tetragonal FePt2 [I41/amd, tetragonal] / PBEsol / magnetic moment 1.20 μB per atom
orthorhombic Co6Cu2AgAl6 [Fmmm, orthorhombic] / PBEsol / magnetic moment 0.46 μB per atom
trigonal CsMnBiCl6 [P312, trigonal], (11-20) surface plane, 13.7 Å film / HSE06 / magnetic moment 0.56 μB per atom
Cs2NaTiBr6 [Fm-3m], (110) surface, 15.4 Å film / r²SCAN / magnetic moment 0.10 μB per atom
orthorhombic Hf2VTa6C6 [Immm, orthorhombic] / r²SCAN / magnetic moment 0.05 μB per atom
tetragonal GdFe2B2 [I4/mmm, tetragonal], (101) surface plane, 13.4 Å film / HSEsol / magnetic moment 2.24 μB per atom
rhombohedral PtNi3 [R-3m, rhombohedral], (10-10) surface plane, 4.5 Å film / r²SCAN / magnetic moment 0.76 μB per atom
TiAu2Al, thin film exposing the (110) face, about 9 Å thick, with In for the outermost Al / r²SCAN / magnetic moment 0.27 μB per atom
monoclinic Ag2Co2TeO6 [C2/m, monoclinic] / PBEsol / magnetic moment 0.55 μB per atom
trigonal TiVN [P3m1, trigonal], (11-20) surface plane, 7.2 Å film / EV93 / magnetic moment 0.16 μB per atom
monoclinic FeCo4Ni8 [C2/m, monoclinic], (100) surface plane, 7.8 Å film / r²SCAN / magnetic moment 1.28 μB per atom
monoclinic Co2Pd3Ni4 [C2/m, monoclinic] / LDA / magnetic moment 0.81 μB per atom
orthorhombic LaYCo2 [Amm2, orthorhombic], (010) surface plane, 4.0 Å film / optB86b-vdW / magnetic moment 0.31 μB per atom
monoclinic Ni4Au2Cu3 [C2/m, monoclinic] / r²SCAN / magnetic moment 0.16 μB per atom
Ni5Ge [Cmmm], (100) surface, 10.6 Å film / HSE06 (remark: doubtful: the run may have ended in a false, metastable or unconverged electronic or spin state) / magnetic moment 0.54 μB per atom
tetragonal Mn2NiAl3 [P4/mmm, tetragonal], (110) surface plane, 7.8 Å film / MGGAC / magnetic moment 1.14 μB per atom